Computed values

## BaSrZrNbO6 in F-43m
r2SCAN results
theoretical density: 5.99 g/cm^3
E<sub>compound</sub> − E<sub>competing</sub> phases: 42 meV/atom
E<sub>coh</sub> per atom: 6.61 eV per atom
density of states at the Fermi level: 0.22 per eV per atom

## MgP<sub>2</sub> in P6<sub>3</sub>/mmc, no. 194, NSP calculation
optB86b-vdW results
theoretical density: 2.76 g/cm^3
density of states at the Fermi level: 0.471 per eV per atom

## orthorhombic perovskite SrOsO<sub>3</sub>
r2SCAN results
theoretical density: 8.78 g/cm^3
E<sub>compound</sub> − E<sub>competing</sub> phases: 70 meV/atom
E<sub>coh</sub> per atom: 5.62 eV per atom
density of states at the Fermi level: 0.22 per eV per atom

## Fe<sub>3</sub>Co<sub>4</sub>Ge<sub>2</sub> in P-3m1, no. 164
r2SCAN results
theoretical density: 8.72 g/cm^3
E<sub>compound</sub> − E<sub>competing</sub> phases: 33 meV/atom
E<sub>coh</sub> per atom: 4.68 eV per atom
density of states at the Fermi level: 0.53 per eV per atom

## double perovskite Ca<sub>2</sub>MgIrO<sub>6</sub>
r2SCAN results
theoretical density: 5.70 g/cm^3
E<sub>compound</sub> − E<sub>competing</sub> phases: -42 meV/atom
E<sub>coh</sub> per atom: 5.31 eV per atom

## ZrMnAl in Amm2, no. 38
r2SCAN+rVV10 results
theoretical density: 5.60 g/cm^3
E<sub>compound</sub> − E<sub>competing</sub> phases: 30 meV/atom
E<sub>coh</sub> per atom: 4.81 eV per atom
density of states at the Fermi level: 0.56 per eV per atom

## CuGa<sub>2</sub>AsSe<sub>2</sub> in I-4m2, no. 119
r2SCAN results
theoretical density: 5.45 g/cm^3
E<sub>compound</sub> − E<sub>competing</sub> phases: 12 meV/atom
E<sub>coh</sub> per atom: 3.44 eV per atom

## Bi3InS6 in R3m
optB86b-vdW results
theoretical density: 6.16 g/cm^3
E<sub>compound</sub> − E<sub>competing</sub> phases: 28 meV/atom